DFT results

1. Ca2TiVO6 (C2/m), neutral Ti vacancy, 40-atom cell: hybrid DFT (HSE06) net spin magnetization integrated over the cell 0.000 Bohr magnetons, largest on-site spin moment 0.000 Bohr magnetons
2. CaWO₄ (C2/c, monoclinic), substitutional Lu impurity at the Ca site, 1/4 substitution: optB88-vdW net spin magnetization integrated over the cell 1 Bohr magnetons
3. Ga₇AlTe₂Se₆ (P3m1, trigonal), substitutional Cl impurity at the Se site (site 5 of 6), 1/18 substitution: r²SCAN+D3(BJ) (remark: doubtful) net spin magnetization integrated over the cell 0.255 Bohr magnetons, largest on-site spin moment 0.022 Bohr magnetons
4. Mo4SSe4Te3 (Cm), neutral Se vacancy (site 2 of 4), 24-atom cell: hybrid DFT (HSE06) (remark: doubtful) net spin magnetization integrated over the cell 0.500 Bohr magnetons, largest on-site spin moment 0.481 Bohr magnetons
5. CuPN₂ (I4̄2d, tetragonal), substitutional Se impurity at the N site, 1/20 substitution: mTASK net spin magnetization integrated over the cell 1 Bohr magnetons, largest on-site spin moment 0.215 Bohr magnetons
6. Ga₂SiS (I4̄2d, tetragonal), substitutional Ge impurity at the Ga site, 1/20 substitution: DFT (PBEsol) net spin magnetization integrated over the cell 1 Bohr magnetons, largest on-site spin moment 0.178 Bohr magnetons
7. Mg4Zn4S5Te3 (P3m1), P substituting for S (site 3 of 5), 1 in 15: r²SCAN+D4 (remark: doubtful) net spin magnetization integrated over the cell 0.250 Bohr magnetons, largest on-site spin moment 0.041 Bohr magnetons
8. Sr6PdNi (P-31c), neutral Sr vacancy, 32-atom cell: optB88-vdW (remark: doubtful) net spin magnetization integrated over the cell 0.002 Bohr magnetons
9. In₂Al₂AsSb₃ (P4̄m2, tetragonal), neutral Sb on the In site, 32 atoms/cell: DFT (r2SCAN) net spin magnetization integrated over the cell 0.000 Bohr magnetons, largest on-site spin moment 0.000 Bohr magnetons
10. LiNbO3-type ZnSnO3 (R3c), Na substituting for Sn, 12.5% Na: DFT (LDA) net spin magnetization integrated over the cell 3 Bohr magnetons, largest on-site spin moment 0.191 Bohr magnetons
11. Ca₂GeO₄ (Fddd, orthorhombic), substitutional Sb impurity at the Ge site, 1/6 substitution: r²SCAN+D3(BJ)-ATM net spin magnetization integrated over the cell 1 Bohr magnetons, largest on-site spin moment 0.144 Bohr magnetons
12. Mg₄NiO₅ (C2/m, monoclinic), substitutional Ga impurity at the Ni site, 1/5 substitution: mBJ net spin magnetization integrated over the cell 7.006 Bohr magnetons, largest on-site spin moment 1.635 Bohr magnetons